Computed values

Compound  Space group  Functional  Calculated Eg [eV]
HfTi2Pt4Sb4  I-42m  HSE06 hybrid DFT  1.54
Au1 Br6 Mn1  #12  r²SCAN+U+rVV10  0.53